Computed values

Task: estimate the optB86b-vdW result for the AbC AbC-stacked ZrSSe/SnS2 heterobilayer with ZrSSe on top, ordered Se-Zr-S from the bottom (stacking listed bottom to top, anions in uppercase, layers strained to a common in-plane lattice constant) (remark: not checked against measurements).
Answer: potential step (top vacuum minus bottom vacuum) 68.6 mV, rigid-layer shear (C) mode frequency 20.9 cm^-1 and interlayer breathing mode frequency in the rigid-layer approximation 34.4 cm^-1

Q: What does rev-vdW-DF2 give for AbC AcB-stacked SnSSe on SnS2, with SnSSe ordered S-Sn-Se from the bottom (stacking listed bottom to top, anions in uppercase, layers strained to a common in-plane lattice constant) (remark: not checked against measurements)?
A: The potential step (top vacuum minus bottom vacuum) is 355.1 mV, the rigid-layer shear (C) mode frequency is 19.4 cm^-1 and the interlayer breathing mode frequency in the rigid-layer approximation is 30.5 cm^-1.